Calculated properties

Compound  Space group  System  Theory  Remark  Result
HfTeSe4  -  sheet  r²SCAN  -  electron affinity χ 4.60 eV
Co2Ti13  No. 2  neutral titanium-on-cobalt antisite defect, supercell size: 30 atoms  r²SCAN  -  mean radial displacement of the defect's first coordination shell (positive outward) 0.130 Å; displacement d_max of the most displaced host atom 0.341 Å
CdCu2SiS2Se2  No. 5  cadmium-site gallium, 1-in-4 replacement  PET-OMat-S+D3(BJ) (machine-learned potential)  -  energy of substitution 0.77 eV
ScTa2VRu4  P4/mmm  -  r²SCAN+rVV10  -  D(E) averaged from about 0.4 eV below to about 0.4 eV above EF 0.466 states/eV per atom; near-EF spin polarization 46.79 %; maximum spin magnetic moment on a single atom 1.620 μ_B
Mo4Nb3  No. 160  neutral vacancy on the niobium sublattice (site 2 of 3), supercell size: 28 atoms  r²SCAN  -  D(E) averaged from about 0.4 eV below to about 0.4 eV above EF 0.670 states/eV per atom
TiNiAg  I4mm  (110) surface, 13.4 Å film  TASK  -  D(E) averaged from about 0.2 eV below to about 0.2 eV above EF 0.503 states/eV per atom
Ca2Ni3As4  P4mm  P substituting for As (5-fold site), 1 in 16  LDA  doubtful: it includes the strain energy of another functional's geometry  energy of substitution -0.55 eV
Sn4Ir3RhCa2  No. 21  tin-site lead (site 2 of 3), 1-in-12 replacement  BEEF-vdW  doubtful: it includes the strain energy of another functional's geometry  energy of substitution 1.06 eV
NbMoS2Se2  C2/m  sheet, 1 layer  HISS  -  computed bandgap 0.00 eV
ordered Ba0.5Sr0.5ZnSn  No. 164  neutral vacancy on the tin sublattice, supercell size: 24 atoms  r²SCAN  -  D(E) averaged from about 0.4 eV below to about 0.4 eV above EF 0.370 states/eV per atom
Ni2VSi3  No. 115  vanadium-site titanium, 1-in-4 replacement  r²SCAN  -  D(E) averaged from about 0.4 eV below to about 0.4 eV above EF 0.523 states/eV per atom
Cs2AgAuBr3Cl3  Fmm2  -  r²SCAN  -  harmonic mean of the directional hole effective masses 0.322 m_e; mixing enthalpy with respect to I4/mmm Cs2AgAuCl6 and I4/mmm Cs2AgAuBr6 3.819 meV atom⁻¹
SnCuNb2  No. 123  neutral vacancy on the copper sublattice, supercell size: 32 atoms  PBEsol  -  D(E) averaged from about 0.4 eV below to about 0.4 eV above EF 0.546 states/eV per atom
MgNaAsO4  No. 82  arsenic-site molybdenum, 1-in-5 replacement  r²SCAN+rVV10  -  net magnetic moment of the simulation cell (spin only) 1 μ_B
AgCu3Ti4Zr4  No. 107  -  r²SCAN  -  volume 17.8 Å³/atom
PtSnTi2S8  No. 156  neutral tin-on-sulfur antisite defect (site 5 of 8), supercell size: 36 atoms  TASK  -  net magnetic moment of the simulation cell (spin only) 0.000 μ_B; maximum spin magnetic moment on a single atom 0.001 μ_B
Sn4Ag3AuBa2  No. 115  neutral vacancy on the silver sublattice (5-fold site), supercell size: 30 atoms  r²SCAN+SOC  -  D(E) averaged from about 0.4 eV below to about 0.4 eV above EF 0.474 states/eV per atom
InSe3  No. 1  -  HSE06+D3(BJ)  -  computed width of the largest electronic gap close to EF 1.441 eV; computed electronic gap between occupied and empty levels 1.441 eV
Pd5NbMg4  No. 123  (101) surface plane, 8.7 Å thick  HSEsol  -  vacuum work function 3.82 eV
CuYAs2  No. 12  neutral oxygen interstitial, supercell size: 32 atoms  PBEsol  -  D(E) averaged from about 0.4 eV below to about 0.4 eV above EF 0.176 states/eV per atom
PtHfSr  No. 129  -  PBEsol  without LO-TO splitting  highest phonon wavenumber at q = 0 (without LO–TO splitting) 162 cm⁻¹
ZrTiSeTe3  Pm  In substituting for Ti, 1 in 4  r²SCAN+D3(BJ)  -  cell length a 6.601 Å; b-axis length 3.882 Å; lattice parameter c 6.678 Å; mean distance between the dopant and its 6 nearest neighbours 2.902 Å; volume change per atom 2.628 %
NiCoFe  No. 123  -  r²SCAN  -  volume 11.0 Å³/atom
SnGe8C  Cm  In substituting for Ge (site 4 of 8), 1 in 24  optPBE-vdW  doubtful: it includes the strain energy of another functional's geometry  energy of substitution 0.70 eV